{"formula": "reaction Mo((CH3)3CNH)((CH3)3CN)N* → Mo((CH3)3CN)2N* + H* on Mo/N-terminated β-Mo2N(001)", "xc": "rev-vdW-DF2", "remark": "this method puts whole depositions too far uphill; the program warned about an electronic state", "ΔrE for separately adsorbed species [eV]": 0.06}
{"formula": "bixbyite indium oxide", "case": "silver atom occupying an indium lattice site, charge +1, spin 1/2, on the In site with 6 O at a mean 2.18 Å, about Ci symmetry, nucleus: In with 6 O at 2.13 to 2.22 Å, 3.87 Å from the atom with the most spin, mean of 2 alike", "xc": "HSE06 hybrid DFT", "remark": "the isotropic part lacks core polarization", "indium-115 isotropic HFC constant [MHz]": -56.8, "anisotropic ¹¹⁵In hyperfine interaction constant b (A∥ = a + 2b) [MHz]": 2.14}
{"formula": "Si(100)-(2×1) slab fully Cl-capped at the dimers, one Cl per dimer atom", "case": "etch step (*O)2(*SiCl)SiCl + Cl(g) → (*O)2SiCl2 + *SiCl• (Cl• breaking the Si-Si dimer bond; O inserted in two of its back bonds), 1.18 nm² cell", "xc": "r²SCAN+rVV10", "remark": "its electronic state is in doubt; without the halogen atom's spin-orbit coupling", "zero-point vibrational energy correction to the reaction energy, separated reactants to product [eV]": 0.04}
{"formula": "amorphous indium-gallium oxide (1:1 In:Ga)", "case": "O atom (bonded to 1 In and 2 Ga at 1.82 to 2.11 Å) (the higher in coupling of 2 such), defect-free, quenched sample 7", "xc": "LAK on r²SCAN geometries", "remark": "such values missed their lab check; a learned potential made the glass", "¹⁷O C_Q [MHz]": 5.23}
{"formula": "amorphous gallium-zinc oxide (5:1 Ga:Zn)", "case": "O atom (bonded to 2 Ga and 1 Zn at 1.84 to 2.03 Å), defect-free, quenched sample 7", "xc": "r²SCAN with semicore states", "remark": "such values missed their lab check; a learned potential made the glass", "¹⁷O C_Q [MHz]": -5.50}
{"formula": "amorphous multicomponent oxide with In, Ga and Zn cations in a mole ratio of 1:4:1", "case": "O atom (bonded to 1 In, 2 Ga and 1 Zn at 1.88 to 2.35 Å), defect-free, quenched sample 6", "xc": "r²SCAN with semicore states", "remark": "such values missed their lab check; a learned potential made the glass", "¹⁷O C_Q [MHz]": 2.19}
{"formula": "rhombohedral barium titanate", "case": "zirconium atom occupying a barium lattice site", "xc": "DD-RSH-CAM", "nearest-neighbour Zr–O distance, charge state +2 [angstrom]": 2.02, "off-center displacement of Zr (charge state +2) [angstrom]": 0.87, "nearest-neighbour Zr–O distance, charge state +1 [angstrom]": 2.02, "off-center displacement of Zr (charge state +1) [angstrom]": 0.86}
{"formula": "pristine (111) facet of Ag", "case": "ordered monolayer of the alcohol C12H26O (R-OH → RO* + ½ H2, R = dodecyl)", "xc": "BEEF-vdW on rev-vdW-DF2 geometries", "remark": "this kind of calculation missed its lab check", "grafting density σ with minimum energy per molecule (σ = 3.97, 4.63 or 5.56) [molecules/nm²]": 3.97}
{"formula": "diamond(111) slab whose top C atoms each bear a single H", "case": "reacted atomic O (turned into OH (with H from the slab, on C)), coverage 1.14 per nm²", "xc": "r²SCAN on r²SCAN+rVV10 geometries", "remark": "other products may be lower", "adsorbate-induced vacuum level shift relative to the adsorbate-free surface [eV]": 0.14}
{"formula": "gas-phase ligand exchange Cu(dmap)2 + Zn(C2H5)2 → Cu(C2H5)(dmap) + Zn(C2H5)(dmap)", "case": "dmap: 1-dimethylamino-2-propoxide", "xc": "PW6B95-D3(BJ)//ωB97X-D3(BJ)", "remark": "not checked against measurements; the saddle lies below the separated products", "activation enthalpy at 298 K relative to the separated reactants on the doublet surface [kJ/mol]": -23.8}
{"formula": "hexagonal gallium nitride", "case": "calcium–gallium complex (Ca_Ga–Ga_i), charge 0, atom: Ga with 3 N at 1.90 to 2.17 Å and 5 Ga at 2.21 to 2.68 Å, part of the defect", "xc": "r2SCAN meta-GGA", "net Bader charge on Ga in the ground state [e]": 0.83, "change in Ga Bader charge relative to the perfect crystal [e]": -0.78}
{"formula": "a-SiO2 (4.1 OH/nm²)", "case": "band of the bend of OH bonded to Si (the 2nd highest in wavenumber of 3 such; one mode per cell) at the reacting site after the step O-H* + SiMe3(NC4H8) → O-SiMe2(NC4H8)* + CH4, 1.5 nm² cell", "xc": "r²SCAN+rVV10", "remark": "one small patch, and a learned potential made the glass; the product may have lower forms", "portion of the band attributable to the stated motion [%]": 58}